HSE06 predicts that a neutral missing scandium atom (VSc) (next to 2 Ge, 3 S and 1 Sc) in Sc4GeS2 (space group P21/m) (28-atom supercell, elemental reference states) (remark: doubtful: it includes the strain energy of another functional's geometry) has a formation energy of 2.05 eV.
BLYP gives Y2CN2O2 (space group P63/mmc) a computed widest gap near the Fermi level of 4.144 eV and a computed gap between filled and empty levels of 4.144 eV.
HISS predicts that neutral antisite tellurium on the molybdenum sublattice (TeMo) (site 3 of 3) in Mo3TaSe4Te4 (space group Cm) (24-atom supercell) has a density of states within about 0.4 eV of the Fermi level of 0.152 states/eV per atom.
AM05 predicts that Ta5Nb3C4 (space group Cm) has a density of states within about 0.4 eV of the Fermi level of 0.353 states/eV per atom.
HSE06 gives Mn2MoB4 (space group Immm) a density of states within about 0.2 eV of the Fermi level of 0.242 states/eV per atom, a spin polarisation near the Fermi level of 6.60 % and a largest spin moment on one atom of 2.769 μB.
r2SCAN predicts that Zn4Ru(1 1 0) (space group I4/m) (thickness t = 4.4 Å) has a density of states within about 0.2 eV of the Fermi level of 0.525 states/eV per atom.
HSE06 gives AlW4NbN6 (space group P3m1) a density of states within about 0.4 eV of the Fermi level of 0.500 states/eV per atom.
PBEsol gives TiPdZnAl (space group F-43m) a formation energy of -0.52 eV/atom.
PBEsol gives substitutional nickel on the silicon site (NiSi) in zinc blende SiGe (space group F-43m) (on 1 of 27 sublattice sites) (remark: doubtful) a substitution energy of 0.74 eV.
r2SCAN predicts that CoIrGe2 (space group P4/mmm) has a density of states within about 0.2 eV of the Fermi level of 0.526 states/eV per atom, a mean Fermi velocity of 5.364 10⁵ m/s, a spin polarisation near the Fermi level of -11.90 % and a largest spin moment on one atom of 0.895 μB.
N12 predicts that a nanosheet of BiAs3S6 (space group P21/m) (2-layer slab) has an ionization energy of 5.02 eV.
HSE06 gives a neutral missing carbon atom (VC) in Zr3C2Si (space group P63/mmc) (36-atom supercell) a density of states within about 0.4 eV of the Fermi level of 0.302 states/eV per atom.